Computed values

rhombohedral Ca3Cu7MgZn [R-3m, rhombohedral] (R-3m order with 0% unlike pairs) was studied in DFT-r2SCAN, where its calculated energy band gap equals 0.00 eV.
cubic MoMnAs [P-43m, cubic] (-0.75% uniaxial strain along [110]) was studied in DFT-r2SCAN, where its mean atomic volume equals 15.3 Å3/atom.
trigonal In2Al2STe3 [P3m1, trigonal] (+2% biaxial strain in the (0001) plane) was studied in r²SCAN+D3(BJ), where its hole effective mass mh* harmonically averaged over directions equals 0.258 m₀, its strain energy equals 6.289 meV/atom and its mean biaxial stress (tension positive) equals 1.583 GPa.
Within DFT-HSE06, monoclinic Mg2CuGaSe4 [C2, monoclinic] is found to have a mean atomic volume of 24.2 Å3/atom.
Within DFT-r2SCAN, tetragonal NbCrPt6 [P4/mmm, tetragonal] is found to have a N(E) within ~0.2 eV of EF of 0.690 states/eV per atom, a spin polarization near EF of 44.85 % and a maximum atom-resolved spin moment of 3.554 Bohr magnetons.
Within rev-vdW-DF2, monoclinic MoSn2S4Se2 [C2/m, monoclinic] (+2% biaxial strain in the (001) plane, other dimensions held) is found to have a net spin moment of 0.09 Bohr magnetons per atom.
orthorhombic CaLa2O4 [Cmcm, orthorhombic] was studied in SevenNet-l3i5 (machine-learned potential) (remark: without LO-TO splitting), where its ω_max(Γ) equals 498 cm⁻¹.
monoclinic ordered Mg0.5Hg0.5Te [C2/c, monoclinic] was studied in MACE-MPA-0+D3(BJ) (machine-learned potential), where its Voigt–Reuss–Hill shear modulus equals 6.40 GPa, its E_Hill equals 16.71 GPa, its Poisson's ratio (Hill) equals 0.306, its isotropic aggregate VP equals 1.846 km/s, its transverse sound velocity vt of the polycrystalline aggregate equals 0.975 km/s and its θD^el equals 104.9 K.